Computed values

compound; symmetry; case; functional; remark; surface energy [J/m^2]
zinc blende CRu(1 1 0) surface; -; -; DFT (r2SCAN); -; 2.47
N2O6Zn(1 1 1) surface; Pa-3, no. 205; -; DFT (r2SCAN); -; 0.21
Al3Co(1 0 0) surface; Pnma, no. 62; spin polarization neglected; DFT (r2SCAN); -; 1.71
CaZn2Sb2; P-3m1; (10-11) surface; DFT (r2SCAN); -; 0.35
AlCo4Fe6Mn(1 0 2) surface; P4/nmm, no. 129; -; DFT (r2SCAN); -; 2.78
La2AcNi6B6C3; Immm; (310) surface, no spin; DFT (r2SCAN); -; 1.45
SnClF3; I41/a; (001) surface; DFT (r2SCAN); -; 0.18
Ac3Os4Ge13; I-4m2; (118) surface; DFT (r2SCAN); -; 0.88
BiHf7O16(1 0 0) surface; P1, no. 1; -; DFT (r2SCAN); -; 1.18
Cu2OTi2(01-11) surface; P-3m1, no. 164; -; DFT (r2SCAN); -; 1.11
La2Mo3O12(1 0 2) surface; P-42_1m, no. 113; -; DFT (r2SCAN); perhaps lowered by a distortion; 0.58
AlGd7O32TaV7(1 0 0) surface; Fmm2, no. 42; -; DFT (r2SCAN); -; 0.60